DFT results

We ran PBEsol on the (100) facet of tetragonal double perovskite barium yttrium tantalate (thickness t = 11.8 Å) and found that its ionization potential is 5.62 eV.

When the (100) facet of tetragonal Ag2CuInS4 in I-4 (thickness t = 5.6 Å) is calculated with r2SCAN, the ionization potential is 5.57 eV.

We ran r2SCAN on the (010) surface of InGaNAs in Cm (3.7 Å film) and found that its ionization potential is 5.45 eV.

When the (110) facet of orthorhombic Sr2CdSb2 in Cmc2_1 (thickness t = 9.1 Å) is calculated with r2SCAN, the ionization potential is 3.23 eV.

When the (010) surface of SrZnO2 in Pna21 (10.8 Å film) is calculated with HSE06, the ionization potential is 4.92 eV.

When the (100) surface of RbCrCl3 in C2/c (12.0 Å film) is calculated with HSEsol (remark: not the ground state), the ionization potential is 5.26 eV.

When the (100) facet of tetragonal AlHfNbO6 in P4_2nm (thickness t = 7.0 Å) is calculated with rMS-RPBEl, the ionization potential is 7.30 eV.

When the (110) facet of orthorhombic KInSe in Cmcm (thickness t = 11.8 Å) is calculated with r2SCAN, the ionization potential is 4.00 eV.

We ran rMS-RPBEl on the (010) facet of orthorhombic BaCaSi in Pnma (thickness t = 12.5 Å) and found that its ionization potential is 2.57 eV.

We ran PBEsol on I substituting for Br in a sheet of C3NH5Br (1 in 4) (remark: doubtful) and found that its ionization potential is 6.55 eV.

When the (010) facet of monoclinic SnGe5 in P2_1/m (H-terminated 4.1 Å slab) is calculated with HSE06, the ionization potential is 5.22 eV.

When a (001) film of Na2TiO3 (about 8 Å thick, with Li for the outermost Na) is calculated with optB86b-vdW, the ionization potential is 6.36 eV.

When the (010) facet of orthorhombic Ga5PAs3Sb in Imm2 (thickness t = 4.0 Å) is calculated with HSE06, the ionization potential is 5.21 eV.

When the (11-20) facet of rhombohedral CsLaTe2 in R-3m (thickness t = 11.7 Å) is calculated with r2SCAN, the ionization potential is 4.23 eV.

When the (101) facet of tetragonal Cs2SCl4Br2 in I4/mmm (thickness t = 11.9 Å) is calculated with WC, the ionization potential is 6.12 eV.

We ran r2SCAN on the (11-20) facet of trigonal LaAuAsH in P3m1 (thickness t = 6.5 Å) and found that its ionization potential is 4.22 eV.